Calculated properties

compound; case; method; remark; quadrupole coupling C_Q of ¹⁷O [MHz]
a-InGaZnO₄ (cooling rate 270 K/ps); O atom (bonded to 2 Ga and 1 Zn at 1.85 to 1.95 Å), pristine structure from quench run 1; r2SCAN with semicore states; "such values missed their lab check; a learned potential made the glass"; 5.80